DFT results

[HSE06] ZrMo3C2N2 [C2/m], (010) surface plane, 5.9-Å-thick slab: work function = 3.53 eV
[PBEsol] Ir3Co4 [I4/mmm], (101) surface, 7.9 Å film: calculated band gap = 0.00 eV
[N12-SX] ordered AlAs0.5Sb0.5 [Amm2], (110) surface plane, 7.7-Å-thick slab (remark: doubtful: it includes the strain energy of another functional's geometry): surface energy = 0.35 J/m²
[r2SCAN+D3(BJ)+SOC] LiLuSTe [P3m1], (11-20) surface plane, 8.2-Å-thick slab: electron affinity = 2.90 eV
[PET-OMat-S (machine-learned potential)] Sc6MnAs2 [P-62m]: elastic constant C44 = 57.10 GPa, Poisson's ratio (Hill average) = 0.255, longitudinal speed of sound in a polycrystal = 5.385 km/s, transverse speed of sound in a polycrystal = 3.088 km/s, elastic Debye temperature = 375.9 K
[r²SCAN] Fe4Co5Ni7 [P2/m], neutral Fe-on-Ni antisite defect (site 4 of 4), 32-atom simulation cell: mean outward shift of the defect site's first shell of neighbours = 0.025 Å, largest shift of a host atom = 0.085 Å
[r²SCAN] Ti2Ru3Ir3Al4 [Imm2], neutral Ru vacancy (site 2 of 3), 24-atom cell: mean outward shift of the defect site's first shell of neighbours = -0.014 Å, largest shift of a host atom = 0.058 Å
[PBEsol] TiNbSi4 [F222]: formation energy = -0.67 eV per atom
[PBEsol] YCoRuGe2 [I-4m2], (100) surface, 6.1 Å film: mean distance to the nearest neighbour = 2.463 Å, distance between the film's outermost nuclei = 4.297 Å, shortest distance between two atoms = 2.269 Å
[PET-OMat-S (machine-learned potential)] CoSiGe [P4/nmm]: volume = 14.0 Å³ per atom
[HSE06] Au3CuSn4 [P-3m1], neutral vacant Au site (site 4 of 4), pure-element reservoirs, 48-atom supercell (remark: doubtful: it includes the strain energy of another functional's geometry): formation energy = 0.47 eV
[r²SCAN] Cs3InBr4 [I4/mmm]: bulk modulus = 14 GPa
[HSE12s] Ir4CoAl5 [P4/mmm], (110) surface plane, 6.3-Å-thick slab: calculated band gap = 0.00 eV
[SevenNet-l3i5 (machine-learned potential)] Hf3ZrMo4Si4 [Pm]: volume = 16.8 Å³ per atom
[LDA] Ca3IrSn3 [P-1]: density of states within about 0.4 eV of the Fermi level = 0.451 states/eV per atom
[LDA] GeSiO4 [P-421m], neutral Ge vacancy, 24-atom cell (remark: doubtful: the moment doesn't fit the electron count, so bands are partly filled on this k-mesh): net spin moment of the cell = 3.615 μB, largest spin moment on one atom = 0.515 μB
[PBEsol] ordered Ba0.5Sr1.5Zn [P4mm]: density of states within about 0.2 eV of the Fermi level = 0.820 states/eV per atom, shear modulus (Hill average) = 13.44 GPa, Young's modulus (Hill average) = 32.62 GPa, elastic constant C11 = 41.02 GPa, elastic constant C12 = 9.10 GPa, elastic constant C13 = 10.18 GPa
[MACE-MPA-0 (machine-learned potential)] MnPd4Cu4 [I4/mmm]: shear modulus (Hill average) = 57.93 GPa, Young's modulus (Hill average) = 153.4 GPa, elastic constant C11 = 249.9 GPa, elastic constant C12 = 69.08 GPa, elastic constant C13 = 121.4 GPa, elastic constant C33 = 184.4 GPa
[PBEsol] Fe3Co8NiPd [Cm]: magnetic moment = 1.66 μB per atom
[PBEsol] TiHg2Cd [P4/mmm], neutral Ti-on-Hg antisite defect, pure-element reservoirs, 32-atom supercell: formation energy = 0.16 eV
[r2SCAN+rVV10] Ti2RuB2 [P4/mbm], (100) surface plane, 11.6-Å-thick slab: density of states within about 0.2 eV of the Fermi level = 0.573 states/eV per atom
[PBEsol] TaVSi [Pnma], Al-for-Si substitution, 1 out of 8: density of states within about 0.4 eV of the Fermi level = 0.427 states/eV per atom
[rVV10] Bi6S11I [Cm], far configuration: interaction energy of the pair (negative for attraction) = -0.459 eV
[r2SCAN+rVV10] iridium dinitride [P2_1/c], O-for-N substitution (site 2 of 2), 1 out of 24: calculated widest gap near the Fermi level = 0.366 eV, calculated gap between filled and empty levels = 0.000 eV